Computed values

*CH3CCH2 → *CH2CCH2 + *H on theta-CuAl2(001) (Al-terminated) / harmonic transition-state theory on optB88-vdW//rev-vdW-DF2 (remark: the same calculation in rev-vdW-DF2 missed its lab check on barriers) / log10 of the rate constant of the forward reaction in s⁻¹ at 200 °C: -1.9 / log10 of the rate constant of the forward reaction in s⁻¹ at 300 °C: 0.7 / log10 of the rate constant of the forward reaction in s⁻¹ at 400 °C: 2.5 / log10 of the reverse reaction rate per site in s⁻¹ at unit coverages and 300 °C: 3.6
reaction Ru(EtCp)(dmpd)* + O* → Ru(CH3C(CH2)CHC(CH2)CH2)(EtCp)* + OH* on Ru(10-15), dmpd: 2,4-dimethylpentadienyl / harmonic transition-state theory on optB88-vdW//rev-vdW-DF2 (remark: the same calculation in rev-vdW-DF2 missed its lab check on barriers; the barrier may be too low, as DFT didn't follow the whole path; the barrier may be far too high, as the path may not begin at the reactant's lowest pose) / log10 of the forward rate coefficient in s⁻¹ per surface site at 200 °C, for unit coverages of the reactants: -10.9 / log10 of the forward rate coefficient in s⁻¹ per surface site at 300 °C, for unit coverages of the reactants: -7.0 / log10 of the forward rate coefficient in s⁻¹ per surface site at 400 °C, for unit coverages of the reactants: -4.2 / log10 of the reverse reaction rate per site in s⁻¹ at unit coverages and 300 °C: -15.0
O2* → 2 O* on Al/Rh-terminated RhAl(110) / harmonic transition-state theory on optB88-vdW//rev-vdW-DF2 (remark: the same calculation in rev-vdW-DF2 missed its lab check on barriers; it probably has a faster way to split) / log10 of the rate constant of the forward reaction in s⁻¹ at 200 °C: 13.0 / log10 of the rate constant of the forward reaction in s⁻¹ at 300 °C: 13.0 / log10 of the rate constant of the forward reaction in s⁻¹ at 400 °C: 13.0 / log10 of the reverse reaction rate per site in s⁻¹ at unit coverages and 300 °C: -26.8 / log10 of the reactive sticking coefficient at 300 °C: 0.0
NO* → N* + O* on Al-terminated Al3Ti(110) / harmonic transition-state theory on optB88-vdW//rev-vdW-DF2 (remark: the same calculation in rev-vdW-DF2 missed its lab check on barriers) / log10 of the rate constant of the forward reaction in s⁻¹ at 200 °C: 12.8 / log10 of the rate constant of the forward reaction in s⁻¹ at 300 °C: 12.9 / log10 of the rate constant of the forward reaction in s⁻¹ at 400 °C: 12.9 / log10 of the reverse reaction rate per site in s⁻¹ at unit coverages and 300 °C: -18.8
bond scission of adsorbed HCN that gives CN* and H* on iridium (111) / harmonic transition-state theory on RPBE//rev-vdW-DF2 / log10 of the rate constant of the forward reaction in s⁻¹ at 200 °C: 3.9 / log10 of the rate constant of the forward reaction in s⁻¹ at 300 °C: 5.6 / log10 of the rate constant of the forward reaction in s⁻¹ at 400 °C: 6.8 / log10 of the reverse reaction rate per site in s⁻¹ at unit coverages and 300 °C: 3.8 / log10 of the reactive sticking coefficient at 300 °C: -5.9
the reaction Ni(tmeda)Cl* + AlH(CH3)2Cl* → NiH(tmeda)Cl* + Al(CH3)2Cl* on Al/Ni-terminated NiAl(110), tmeda: tetramethylethylenediamine / harmonic transition-state theory on RPBE//rev-vdW-DF2 (remark: an earlier saddle may be higher; further bonds break past the saddle) / log10 of the forward rate coefficient in s⁻¹ per surface site at 200 °C, for unit coverages of the reactants: 8.9 / log10 of the forward rate coefficient in s⁻¹ per surface site at 300 °C, for unit coverages of the reactants: 9.4 / log10 of the forward rate coefficient in s⁻¹ per surface site at 400 °C, for unit coverages of the reactants: 9.8 / log10 of the reverse reaction rate per site in s⁻¹ at unit coverages and 300 °C: 3.3
elementary step CHCC* + O* → CCC* + OH* on Mo(111) / harmonic transition-state theory on r2SCAN+rVV10//rev-vdW-DF2 (remark: the same calculation in rev-vdW-DF2 missed its lab check on barriers) / log10 of the forward rate coefficient in s⁻¹ per surface site at 200 °C, for unit coverages of the reactants: -4.4 / log10 of the forward rate coefficient in s⁻¹ per surface site at 300 °C, for unit coverages of the reactants: -1.3 / log10 of the forward rate coefficient in s⁻¹ per surface site at 400 °C, for unit coverages of the reactants: 0.9 / log10 of the reverse reaction rate per site in s⁻¹ at unit coverages and 300 °C: 8.9
the reaction Rh(C2H4)2(Cp)* → Rh(C2H4)(Cp)* + C2H4* on Rh(111) precovered with 3.8 NH per nm², 1.57 nm² cell / harmonic transition-state theory on rev-vdW-DF2 (remark: this method missed its lab check on clean surfaces' barriers; only an estimate, as no saddle converged; may be too fast, as any rise to the separated fragments isn't counted) / log10 of the rate constant of the forward reaction in s⁻¹ at 200 °C: 3.4 / log10 of the rate constant of the forward reaction in s⁻¹ at 300 °C: 5.5 / log10 of the rate constant of the forward reaction in s⁻¹ at 400 °C: 6.9
the reaction CHC* → CH* + C* on Co/Si-terminated CoSi2(110) / harmonic transition-state theory on rev-vdW-DF2 (remark: this method missed its lab check on barriers) / log10 of the rate constant of the forward reaction in s⁻¹ at 200 °C: -4.8 / log10 of the rate constant of the forward reaction in s⁻¹ at 300 °C: -1.7 / log10 of the rate constant of the forward reaction in s⁻¹ at 400 °C: 0.5 / log10 of the reverse reaction rate per site in s⁻¹ at unit coverages and 300 °C: 0.0
the reaction Al(CH3)2Cl2* → Al(CH3)Cl2* + CH3* on Al/Sc-terminated Al3Sc(111) / harmonic transition-state theory on rev-vdW-DF2 (remark: this method missed its lab check on barriers; a lower path, on which other bonds change too, may exist; only an estimate, as no saddle converged) / log10 of the rate constant of the forward reaction in s⁻¹ at 200 °C: 2.5 / log10 of the rate constant of the forward reaction in s⁻¹ at 300 °C: 4.0 / log10 of the rate constant of the forward reaction in s⁻¹ at 400 °C: 5.1 / log10 of the reverse reaction rate per site in s⁻¹ at unit coverages and 300 °C: 2.1
reaction H2* + Cl* → HCl* + H* on Ni/Si-terminated NiSi(111) / harmonic transition-state theory on RPBE//rev-vdW-DF2 / log10 of the forward rate coefficient in s⁻¹ per surface site at 200 °C, for unit coverages of the reactants: -4.6 / log10 of the forward rate coefficient in s⁻¹ per surface site at 300 °C, for unit coverages of the reactants: -2.3 / log10 of the forward rate coefficient in s⁻¹ per surface site at 400 °C, for unit coverages of the reactants: -0.7 / log10 of the reverse reaction rate per site in s⁻¹ at unit coverages and 300 °C: 6.9
the reaction Ti(N(CH3)2)2(NH3)(Cp)* → Ti(N(CH3)2)2(Cp)* + NH3* on N/Ti-terminated TiN(100) / harmonic transition-state theory on RPBE//rev-vdW-DF2 / log10 of the rate constant of the forward reaction in s⁻¹ at 200 °C: 7.6 / log10 of the rate constant of the forward reaction in s⁻¹ at 300 °C: 8.2 / log10 of the rate constant of the forward reaction in s⁻¹ at 400 °C: 8.7 / log10 of the reverse reaction rate per site in s⁻¹ at unit coverages and 300 °C: 0.7